Computed values

At the HSE06 level, N on O's site next to Na on Mg's site in MgO (space group Fm-3m) (charge -1, spin 1/2, about C4v symmetry, nucleus: Mg with 5 O at 2.05 to 2.11 Å and 1 N at 2.10 Å, 2.1 Å from the atom with the most spin) (remark: the isotropic part lacks core polarization) shows an A_iso(²⁵Mg) of -12.9 MHz and an axial component b of the ²⁵Mg hyperfine tensor (A∥ = A_iso + 2b) of -2.67 MHz.
According to HSE06, Mg on Si's site next to interstitial C in 4H-SiC (space group P63mc) (4H polytype, charge +1, spin 1/2, on the quasi-cubic site of Si, about Cs symmetry, nucleus: Mg with 5 C at 1.89 to 2.11 Å and 3 Si at 2.32 to 2.55 Å, part of the defect, 1.91 Å from the atom with the most spin) (remark: the isotropic part lacks core polarization) has an A_iso(²⁵Mg) of -3.21 MHz and an axial component b of the ²⁵Mg hyperfine tensor (A∥ = A_iso + 2b) of -1.62 MHz.
According to DD-PBE0 on HSE06 geometries, Mg on Al's site next to Zr on Al's site in wurtzite AlN (space group P63mc) (charge +1, spin 1/2, about Cs symmetry, nucleus: Mg with 4 N at 1.99 to 2.18 Å, part of the defect, 2.18 Å from the atom with the most spin) (remark: the isotropic part lacks core polarization) has an A_iso(²⁵Mg) of 7.58 MHz and an axial component b of the ²⁵Mg hyperfine tensor (A∥ = A_iso + 2b) of -2.19 MHz.